Computed values

[scalar-relativistic r2SCAN] isolated neutral Zr–Cs diatomic system, lowest electronic state found, the interaction energy over the bare nuclei's repulsion (remark: not checked against measurements): screening function of the repulsive pair potential at 0.8 Å = 0.0161, screening function of the repulsive pair potential at 0.9 Å = 0.0117, screening function of the repulsive pair potential at 1 Å = 0.00874
[scalar-relativistic r2SCAN] isolated neutral Ne–Ni diatomic system, lowest electronic state found, the interaction energy over the bare nuclei's repulsion (remark: not checked against measurements): screening function of the repulsive pair potential at 1.6 Å = 0.000852, screening function of the repulsive pair potential at 1.8 Å = 0.000376, screening function of the repulsive pair potential at 2 Å = 0.000180, screening function of the repulsive pair potential at 2.2 Å = 9.46e-05, screening function of the repulsive pair potential at 2.4 Å = 5.2e-05, screening function of the repulsive pair potential at 2.6 Å = 2.75e-05
[scalar-relativistic r2SCAN] isolated neutral Li–Tl diatomic system, lowest electronic state found, the interaction energy over the bare nuclei's repulsion (remark: not checked against measurements; lacks spin-orbit coupling, which matters here): screening function of the repulsive pair potential at 1.3 Å = 0.00459, screening function of the repulsive pair potential at 1.4 Å = 0.00338, screening function of the repulsive pair potential at 1.5 Å = 0.00248, screening function of the repulsive pair potential at 1.6 Å = 0.00179, screening function of the repulsive pair potential at 1.8 Å = 0.000875, screening function of the repulsive pair potential at 2 Å = 0.000284
[scalar-relativistic r2SCAN] isolated neutral Rb–Nb diatomic system, lowest electronic state found, the interaction energy over the bare nuclei's repulsion (remark: not checked against measurements): screening function of the repulsive pair potential at 0.7 Å = 0.0240, screening function of the repulsive pair potential at 0.8 Å = 0.0173, screening function of the repulsive pair potential at 0.9 Å = 0.0126, screening function of the repulsive pair potential at 1 Å = 0.00921, screening function of the repulsive pair potential at 1.1 Å = 0.00673, screening function of the repulsive pair potential at 1.2 Å = 0.00491
[scalar-relativistic r2SCAN] isolated neutral Ti–Os diatomic system, lowest electronic state found, the interaction energy over the bare nuclei's repulsion (remark: not checked against measurements; r2SCAN's free Ti atom has a configuration that isn't the lowest in CCSD(T); lacks spin-orbit coupling, which matters here): screening function of the repulsive pair potential at 1.6 Å = -0.000142, screening function of the repulsive pair potential at 1.8 Å = -0.000369
[scalar-relativistic r2SCAN] isolated neutral Li–Cs diatomic system, lowest electronic state found, the interaction energy over the bare nuclei's repulsion (remark: not checked against measurements): screening function of the repulsive pair potential at 1.4 Å = 0.00797, screening function of the repulsive pair potential at 1.5 Å = 0.00622, screening function of the repulsive pair potential at 1.6 Å = 0.00486, screening function of the repulsive pair potential at 1.8 Å = 0.00303, screening function of the repulsive pair potential at 2 Å = 0.00200, screening function of the repulsive pair potential at 2.2 Å = 0.00140
[scalar-relativistic r2SCAN] isolated neutral B–Re diatomic system, lowest electronic state found, the interaction energy over the bare nuclei's repulsion (remark: not checked against measurements): screening function of the repulsive pair potential at 0.2 Å = 0.222, screening function of the repulsive pair potential at 0.25 Å = 0.169, screening function of the repulsive pair potential at 0.3 Å = 0.132, screening function of the repulsive pair potential at 0.35 Å = 0.105, screening function of the repulsive pair potential at 0.4 Å = 0.0832, screening function of the repulsive pair potential at 0.45 Å = 0.0666
[scalar-relativistic r2SCAN] isolated neutral Kr–Ba diatomic system, lowest electronic state found, the interaction energy over the bare nuclei's repulsion (remark: not checked against measurements): screening function of the repulsive pair potential at 1.4 Å = 0.00320, screening function of the repulsive pair potential at 1.5 Å = 0.00249, screening function of the repulsive pair potential at 1.6 Å = 0.00193, screening function of the repulsive pair potential at 1.8 Å = 0.00114, screening function of the repulsive pair potential at 2 Å = 0.000662, screening function of the repulsive pair potential at 2.2 Å = 0.000379